Cu3TeS2 (031) (space group Imm2, orthorhombic); r2SCAN meta-GGA; surface energy 0.4 J/m^2
Ti4GeN3 (10-13) (space group P63/mmc, hexagonal); r2SCAN meta-GGA; surface energy 2.0 J/m^2
NiBeSi (211) (space group F-43m, cubic), spin-unpolarized; r2SCAN meta-GGA; surface energy 1.5 J/m^2
Hf2Ni (111) (space group I4/mcm, tetragonal), spin-unpolarized; r2SCAN meta-GGA; surface energy 2.1 J/m^2
MoReO6 (110) (space group Fm-3m, cubic); r2SCAN+U; surface energy 0.7 J/m^2
Y3AlSi5 (110) (space group I41md, tetragonal); GGA-PBEsol; surface energy 0.9 J/m^2
NaPbMgInSe4 (001) (space group Imma, orthorhombic); r2SCAN meta-GGA; surface energy 0.4 J/m^2
Sr2ZrO4 (010) (space group Pbca, orthorhombic); r2SCAN meta-GGA; surface energy 1.0 J/m^2
VNiBe2 (111) (space group Fm-3m, cubic); GGA-PBEsol; surface energy 2.9 J/m^2
LiLuMo2O8 (space group I-4), (110) surface; r2SCAN meta-GGA; surface energy 0.8 J/m^2
Li4Au2Te3 (0001) (space group P-3m1, trigonal); r2SCAN+D4; surface energy 0.2 J/m^2
OF2 (011) (space group Imm2, orthorhombic); r2SCAN+rVV10; surface energy 0.1 J/m^2